Calculated properties

ordered Ge0.5Si0.5O2 in Cmmm by LDA → calculated energy gap 2.87 eV
Ti2AlCuO6 in R3 by AM05+U (remark: doubtful) → electron effective mass m* 3.70 mₑ
Bi2MnTe4, atomically thin sheet, -0.8% biaxial strain in its plane by PBE+U → net magnetic moment μ 0.71 μB/atom
Ba4TeSe3 in Pm-3m by PBE → mass density 4.886 g/cm^3, average nearest-neighbor distance ⟨dNN⟩ 3.386 Å, length of lattice vector a 6.772 Å, mean distance between the tellurium site and the 6 closest atoms 3.386 Å
CdBr2, atomically thin sheet by LDA → reciprocal of the direction-averaged inverse hole effective mass 0.760 mₑ
ordered Zn0.5Hg0.5Br2, atomically thin sheet by PBEsol → valence band maximum below the vacuum level 6.75 eV
ordered Ta0.5Nb0.5Mo in Pmmm by PET-OMat-S (machine-learned potential) (remark: without LO-TO splitting) → highest-frequency Γ mode without LO–TO splitting 246 1/cm
NbVSiN in R3m, at 6 GPa by PBE → calculated energy gap 0.00 eV